Calculated properties

LAK on r2SCAN geometries predicts that an O atom (bonded to 1 In, 1 Ga and 1 Zn; 2.92 Å from the defect) at an O vacancy holding one H (charge +1; as H on metal; the missing O was bonded to 2 Ga and 1 Zn; nearest metals Ga at 1.7 Å, Zn at 2.2 Å, Ga at 2.9 Å, Ga at 3.0 Å and Zn at 3.3 Å) in amorphous In-Ga-Zn oxide (In:Ga:Zn = 1:2:1) (remark: such values missed their lab check; a learned potential made the glass; includes a lasting rearrangement of the glass) has a ¹⁷O quadrupolar coupling constant C_Q of 4.72 MHz.
r2SCAN with half a core hole predicts that an O atom (neighbours Ga at 1.80 Å (which has 4 O), Ga at 1.81 Å (4 O), Zn at 1.94 Å (4 O); 2.79 Å from the defect) at an O vacancy (charge +2; the missing O was bonded to 2 Ga and 1 Zn; nearest metals Zn at 2.2 Å, Ga at 2.7 Å, Ga at 3.3 Å, Ga at 3.5 Å and Zn at 3.5 Å) in a-Ga-Zn-O (cation ratio Ga:Zn = 2:1) (convolved with a 1 eV broadening function, energies calibrated on the observed peak of ZnO) (remark: such values missed their lab check; a learned potential made the glass) has an O K-edge onset energy (σ = 0.25 Mb) of 533.00 eV, an O K-edge XAS centroid (528–548 eV) of 539.49 eV, an E_peak (O K-edge XAS, peak 1 of 2) of 538.1 eV and an energy position of oxygen K-edge XANES peak 2 of 2 of 542.3 eV.
r2SCAN+rVV10 on rescaled r2SCAN geometries predicts that F bound to a monovacancy in Pd in Fm3̄m, No. 225 (remark: not checked against measurements; run without spin, though r2SCAN would give the crystal moments) has a base-10 logarithm of the number of vacancies per host atom needed to bind half of the fluorine atoms at 100 °C of -35.7, a base-10 logarithm of the number of vacancies per host atom needed to bind half of the fluorine atoms at 400 °C of -20.7 and a base-10 logarithm of the number of vacancies per host atom needed to bind half of the fluorine atoms at 800 °C of -13.8.
HSE06 predicts that the N₂ interstitial in amorphous In-Zn oxide with a cation ratio of In:Zn = 2:1 (remark: a learned potential made the glass; not checked against measurements; a lower hop is often missed; one hop doesn't show how mobile it is) has a scatter (one standard deviation) among sites beside voids of the barrier for the easiest single jump of N₂ to another position in charge state 0 of 0.53 eV.
r2SCAN+rVV10 predicts that the band of the symmetric Rh-O stretch of O bonded to three Rh (2 modes per cell) at the reacting site after the step O2 → O* + O* (O2 dissociates at its O-O bond) on clean (111) surface of rhodium (supercell cross-section 1.0 nm²) (remark: such values missed their lab check in r2SCAN+rVV10; the product may have lower forms) has an ω_harm (intensity-weighted mean) of 539 cm-1.
HSE06 gives Ca on Al's site next to Cl on O's site in α-Al2O3 in R-3c (in its lowest form at each charge) (remark: not checked against measurements) an Ω_rel for q = +1 with EF at the valence-band maximum of 22.9 Å³ and a relaxation volume at charge +1, Fermi level at the bottom of the conduction band of 31.1 Å³.
RPBE//r2SCAN+rVV10 predicts that the ligand transfer F* + PCl3 → Cl* + PFCl2, which hands Cl to a top Si atom (originally bonded to 3 O and 1 F) on SiO₂(101) (α-cristobalite) with 4.9 F nm⁻² (1.63 nm^2 surface supercell) (remark: not checked against measurements) has an E_ads before reaction (negative = bound) of 0.24 eV, a ΔEr from isolated reactants to desorbed products of 0.29 eV, a ΔE from separated reactants to adsorbed products, prior to desorption of 0.45 eV and an E_des of the gaseous product of -0.16 eV.
HSE06 (relaxed in HSE06) gives interstitial H in amorphous In-La oxide (In:La = 5:1) (remark: a learned potential made the glass; not checked against measurements) a standard deviation over sites of the lowest single-hop barrier for proton transfer to another O, charge +1 of 0.31 eV and a std. dev. of the lowest single-hop energy barrier over sites, H migration among metal sites, charge state -1 of 0.19 eV.
r2SCAN+rVV10 gives In_1 on Au(100) a nearest Au neighbor distance at the minimum-energy binding site of 2.78 angstrom, an adsorption height at the most stable site, measured from the clean surface's topmost atom of 1.80 angstrom, a QTAIM (Bader) charge at the minimum-energy site of 0.61 e and an adatom local spin magnetic moment, magnitude, by Hirshfeld analysis at the energetically most favourable site of 0.00 μB.
r2SCAN + one-dimensional multiphonon theory with HSE06 coupling predicts that Pd on Ti's site in tetragonal SrTiO3 in I4/mcm (net spin 0 μB at charge 0 and 1 μB at charge -1) (remark: depends on the cell's size; may include a distortion of the host itself; such values missed their lab check badly, and real capture can be far faster) has a σn(T = 300 K) for direct multiphonon capture of an electron at a defect of charge 0 of 1.4e-17 cm².
HSE06 (partly with r2SCAN force constants) + T-matrix gives Cu_Si in 4H-SiC (4H, Si(h) site, q = -2, S = 1/2) (remark: not checked against measurements; the defect's scattering is probably a little low; a charged defect's resonance can depend on the cell's size; leaves out scattering by the defect's spin or reorientation; rough, as its electronic state depends on the k-points) a ν_res, lowest resonant scattering frequency of phonons, sharp or broad, from phase shifts of 4.5 THz.
HSE06 gives K_Zr in HfZrO₄ in P2₁, No. 4 (chemically ordered alloy) (remark: a charge may not be stable; the host's gap may be too narrow) a (-1/-2) level relative to the valence band maximum of 1.47 eV, a (-1/-2) level's depth below the conduction band minimum of 4.27 eV, a (-2/-3) level relative to the valence band maximum of 1.51 eV and a (-2/-3) level's depth below the conduction band minimum of 4.22 eV.
CCSD(T)//ωB97X-D3(BJ) gives the formation of the Hf(GeH₃)Cl₂⁺/Cl⁻ ion pair in electron collisions with free Hf(GeH₃)Cl₃ molecules (remark: not checked against measurements) an Eth (thermochemical, 0 K) of 9.27 eV.
r2SCAN+rVV10 gives indium-doped zinc blende ZnO, 12.5% of cation sites, with vacancy compensation on 6.25% of cation sites (cell and ions relaxed to zero stress, single Zn₃₉In₆O₄₈ SQS cell) a cell volume normalized per cation site of 23.70 Å³.
LAK ΔSCF on r2SCAN geometries predicts that an In atom (with a share of the trapped electrons; neighbours O at 2.09, 2.19, 2.23 and 2.26 Å; nearest metal Zn at 2.94 Å; 1.9 Å from the defect) at an O vacancy (charge 0; the missing O was bonded to 1 In and 2 Zn; nearest metals Zn at 1.6 Å, Zn at 1.6 Å, In at 1.9 Å, Zn at 3.3 Å and Zn at 3.4 Å) in a-In-Zn-O (cation ratio In:Zn = 1:2) (remark: not checked against measurements; a learned potential made the glass) has an In 3d BE shift vs. mean In BE of the defect-free film of 0.08 eV.
binary-encounter-Bethe (BEB) theory on Hartree-Fock orbitals with an ωB97M-V threshold predicts that gaseous NbO(OH)(OiPr)2 (name: hydroxodiisopropoxooxoniobium) (remark: not checked against measurements) has a total electron impact ionisation cross-section at 100 eV of 24.4 Å², a total electron impact ionisation cross-section at 200 eV of 20.3 Å², a total electron impact ionisation cross-section at 500 eV of 12.3 Å² and a total electron impact ionisation cross-section at 1000 eV of 7.59 Å².
rev-vdW-DF2 predicts that subsurface F interstitial at the Al-terminated NiAl(100) surface (least strongly bound atom of the F adlayer (4.5 nm⁻², 3 per cell), lowest-energy site at a depth of 2.15 to 4.3 Å, other adatoms remaining on the surface) has a largest F-induced displacement of a host atom (all F atoms in the cell combined) of 0.54 angstrom and a substrate deformation energy per supercell caused by all its F atoms of 2.06 eV.
r2SCAN on HSE06 geometries predicts that a vanadium dopant on a Ga site in InGaZnO₄ in P2/m, No. 10 (Ga and Zn ordered in rows, charge 0, spin 1, about Cs symmetry, nucleus: O with 1 V at 1.89 Å, 2 Zn at 1.98 Å and 1 Ga at 2.15 Å, 1.89 Å from the atom with the most spin) has a ¹⁷O quadrupole coupling constant of 2.25 MHz and an integrated spin magnetization in the atom's Voronoi volume of 0.012 electrons.
transition-state theory with Eckart tunneling on r2SCAN-D4//ωB97X-D3(BJ) (ωB97X-V for some structures) gives the gas-phase protolysis Ru(acac)2(CO)2 + HI → Ru(acac)I(CO)2 + Hacac (Hacac: acetylacetone (enol), acac: acetylacetonate) (remark: the same calculation in ωB97M-V missed its lab check on rates) a log10 k at 100 °C (high-pressure limit, k in cm³ molecule⁻¹ s⁻¹) of -21.5, a log10 k at 200 °C (high-pressure limit, k in cm³ molecule⁻¹ s⁻¹) of -19.8, a log10 k at 300 °C (high-pressure limit, k in cm³ molecule⁻¹ s⁻¹) of -18.7 and a log10 k at 400 °C (high-pressure limit, k in cm³ molecule⁻¹ s⁻¹) of -17.9.
rev-vdW-DF2 gives an ordered monolayer of the phosphonic acid C18H39O3P (R-PO(OH)2 → RPO3H* + ½ H2, R = octadecyl) on (0001) face of bare ruthenium (3.17 molecules per square nanometre, with 1 in the computational cell) (remark: not checked against measurements) a reaction energy per molecule relative to the uncoated surface and gas-phase molecules (negative = favorable) of -3.38 eV, a monolayer formation energy per unit area from the uncoated surface and the gas (negative if favourable) of -10.7 eV/nm² and a work function of the bare surface of 5.38 eV.
HSE06 gives Cr_Si in sinoite (Si₂N₂O) (charge +1, spin 1/2, about C1 symmetry, nucleus: O with 1 Si at 1.65 Å and 1 Cr at 1.70 Å, 1.7 Å from the atom with the most spin) a ¹⁷O HFC principal value Aii (lowest in magnitude) of 5.78 MHz, a ¹⁷O principal hyperfine coupling constant (middle by magnitude) of -9.16 MHz, a ¹⁷O principal hyperfine coupling constant (largest in magnitude) of 12.7 MHz and an A_iso^core(¹⁷O) of 0.51 MHz.
r2SCAN+rVV10 gives one Ar atom in non-crystalline LaAlO₃ (at one cell's bottleneck, in a ring of 5 Al and 5 O atoms, centred 1.63 Å from the nearest atom of the undisturbed glass, closest contact Ar to O 2.51 Å) (remark: not checked against measurements; a learned potential made the glass; bonds of the glass change; one of the path's saddles is unconfirmed, so the barrier may be too low) a permeation activation energy EP (maximum along the most favorable pathway through the glass, measured from the free gas) of 3.28 eV, an overall diffusion barrier along the optimal minimum-energy path (MEP) through the glass, referenced to the lowest-energy site of 2.77 eV and a ZPE correction to the activation energy of permeation of 0.04 eV.
HSE06 on r2SCAN geometries predicts that a Ga atom (neighbours O at 1.88, 1.91, 1.95, 1.98 and 2.03 Å; nearest metal In at 3.05 Å; 2.95 Å from the defect) at interstitial H (charge +1; as a hydroxyl; nearest metals Ga at 2.4 Å, Ga at 2.5 Å, Ga at 2.9 Å, In at 3.0 Å and Ga at 3.1 Å) in amorphous In-Ga oxide (In:Ga = 1:5) (remark: such values missed their lab check; a learned potential made the glass; includes a lasting rearrangement of the glass) has a ⁷¹Ga quadrupole coupling constant (C_Q) of -17.0 MHz and a ηQ of 0.78.
r²SCAN predicts that an O atom (bonded to 4 Zn; 3.71 Å from the defect) at interstitial H (charge -1; as H on metal; nearest metals Zn at 1.6 Å, Zn at 2.4 Å, Zn at 2.4 Å, Zn at 2.7 Å and Zn at 3.2 Å) in a-In-Zn-O (cation ratio In:Zn = 1:3) (remark: not checked against measurements; a learned potential made the glass; usually not the lowest form at this charge; includes a lasting rearrangement of the glass; without the cell's charged background, about 0.2 eV higher per unit of positive charge; with the core hole its sign may differ) has an initial-state O 1s binding energy relative to the average for oxygen in the defect-free film of 0.18 eV and an O 1s binding energy shift without final-state effects, relative to the same atom in the absence of the defect of -0.02 eV.
LDA on r2SCAN+rVV10 geometries predicts that (001)-oriented polar orthorhombic Hf₀.₅Zr₀.₅O₂ (space group Pca2_1) between short-circuited (110)-oriented molybdenum electrodes (8-cation-layer monodomain film, cation-ordered, biaxially strained by -2%, sharp interfaces, bcc Mo electrodes strained to the film lattice, P referenced to cubic fluorite) (remark: not checked against measurements) has an electric field across the film thickness (negative when opposing the polarisation) of 1.4 MV/cm.
r²SCAN gives a Si dangling bond (backed by two Si and one O) with added NH2 near the interface of SiO2 on Si0.75Ge0.25(001) strained to Si (0.8 Å deep in Si₀.₇₅Ge₀.₂₅, measured from interface 2) (remark: one site in one model; its depth differs with its charge; this method missed its lab check) a N-H bond length, charge state 0 of 1.009 angstrom, a harmonic N-H stretch wavenumber, charge state 0 of 3559 cm-1, a N-H stretching-mode wavenumber including anharmonicity, charge state 0 of 3407 cm-1, a harmonic N-D stretching-mode wavenumber in the 0 charge state of 2600 cm-1 and an anharmonic stretch wavenumber of the N-D bond, charge 0 of 2519 cm-1.
GGA-PBEsol gives the band of the antisymmetric deformation of CH3 bonded to Si (2 modes per cell) at the reacting site after the step SiH3CH3(g) → SiH2CH3* + H* (at the two atoms of one dimer (bare Ge and bare Ge)) on clean Ge(001)-2×1 (2.6 nm² cell) (remark: the product may have lower forms) an ω_harm (intensity-weighted mean) of 1373 cm-1.
r²SCAN gives an O atom (bonded to 1 In and 2 Ga; 2.99 Å from the defect) at interstitial H (charge +1; as a hydroxyl; nearest metals Ga at 2.4 Å, Ga at 2.4 Å, Ga at 2.8 Å, Zn at 3.0 Å and Ga at 3.1 Å) in non-crystalline In–Ga–Zn oxide with [In]:[Ga]:[Zn] = 1:4:1 (remark: not checked against measurements; a learned potential made the glass; without the cell's charged background, about 0.2 eV higher per unit of positive charge; with the core hole its sign may differ) an initial-state O 1s binding energy relative to the average for oxygen in the defect-free film of 0.52 eV and an O 1s binding energy shift without final-state effects, relative to the same atom in the absence of the defect of 0.07 eV.
GGA-PBEsol predicts that B1 MgO in which 2 Mg atoms are replaced by Nb and 6 more by Li, in 16 formula units (lowest arrangement found, stress-free, space group Fmmm, pseudocubic axes a ≤ b ≤ c) (remark: the same calculation in PBEsol on the r2SCAN+rVV10 structure missed its lab check) has an ion-clamped dielectric constant in the a direction of 3.71, a bb component of the electronic dielectric tensor of 3.66 and a c-axis electronic dielectric constant of 3.66.
DD-PBE0 on HSE06 geometries predicts that the Hᵢ-Hf_Al complex in AlN (charge -1, spin 1/2, about C1 symmetry, nucleus: Hf with 1 H at 1.86 Å and 4 N at 2.03 to 2.15 Å, part of the defect and with the most spin) (remark: hardly checked against measurements for such a metal; the orbital term is left out, and may be large; the isotropic part lacks core polarization) has an isotropic hyperfine coupling constant of ¹⁷⁷Hf of 112 MHz and a ¹⁷⁷Hf dipolar HFC A_dip (A∥ = A_iso + 2A_dip) of 24.0 MHz.
rev-vdW-DF2 gives a substitutional Sc impurity at a lattice site 4.6 Å beneath the (100) surface of W (remark: this method missed its lab check on pure metals) an E_sub (Sc replacing W, solid Sc and W as references) of 0.61 eV.
PW6B95-D3(BJ)//ωB97X-D3(BJ) gives the reaction of Pt(CH₃)₂(CO)₂ with Si₂H₆ to form Pt(SiH₃)(CH₃)(CO)₂ and SiH₃CH₃ in the gas phase (remark: not checked against measurements; a far lower saddle may exist) a relative enthalpy ΔH of the singlet TS in step 2 of 2 at 298 K (separated reactants as zero) of 88.8 kJ/mol.